| formula | system | method | remark | ¹⁷O quadrupole coupling constant (C_Q) [MHz] | EFG asymmetry parameter η |
|---|---|---|---|---|---|
| amorphous InGaZnO4 of low density (4.75 g/cm³) | O atom (bonded to 1 In and 2 Ga; 3.52 Å from the defect) at interstitial H (charge +1; as a hydroxyl; nearest metals Zn at 2.4 Å, Zn at 2.4 Å, Ga at 2.7 Å, In at 2.9 Å and Zn at 3.4 Å) | r2SCAN | such values missed their lab check; a learned potential made the glass | 5.60 | 0.70 |